Simulation summary

| formula | symmetry | system | theory | remark | result |
|---|---|---|---|---|---|
| Ti5Si3 | P63/mcm | (10-11) surface, outer planes as cut: Ti2/Si/Ti/TiSi at depths of 0.0/0.6/0.7/1.0 Å | optB88-vdW//rev-vdW-DF2 | not checked against measurements | surface formation energy (at mid-range chemical potentials) 2.29 J/m^2 |
| Si | - | F$_{\mathrm{i}}$–V$_{\mathrm{Si}}$ center, charge +1, atom: F with 1 Si at 1.66 Å, part of the defect | PBEsol ΔSCF on r²SCAN geometries | such values missed their lab check, which had only other elements; one k-point can split like atoms by about 0.3 eV | F 1s binding energy minus that of interstitial fluorine in charge state +1 -2.09 eV |